crystal; space group; theory; min. optical phonon freq. at Γ (imag. as negative) [cm-1]
monoclinic ordered CuIn0.5Ga0.5O2; P2/m, #10; PBEsol; 49.03